1. CdF2(111), reaction Cd* + 2 F* + Ga(NMe2)3(g) → Cd vacancy + CdF(NMe2)(g) + GaF(NMe2)2(g) at a top Cd atom (originally bonded to 7 F), 1.50 nm² cell: HSE06-D3(BJ)//r2SCAN+rVV10 (remark: r2SCAN+rVV10 missed its lab check on which materials etch) overall reaction energy per atom removed 4.08 eV
2. CaF₂ in its bulk form (Fm-3m), etch reaction CaF2(s) + H2(g) → CaHF(g) + HF(g): ωB97M-V//r2SCAN+rVV10 (remark: only r2SCAN+rVV10 has a lab check's verdict) overall reaction energy per atom removed 6.70 eV